{"formula": "coherent, periodic (111) multilayer of perovskite-phase CaTiO3 and CaHfO3", "case": "3 and 1 cation planes in turn, stress-free, space group P21/c, pseudocubic axes a ≤ b ≤ c", "xc": "LDA", "remark": "the same calculation in r2SCAN+rVV10 missed its lab check", "soft-mode frequency along a [cm-1]": 140, "soft-mode frequency along b [cm-1]": 132, "soft-mode frequency along c [cm-1]": 132, "soft-mode share of the ionic permittivity along a": 0.52, "soft-mode share of the ionic permittivity along b": 0.22, "soft-mode share of the ionic permittivity along c": 0.22}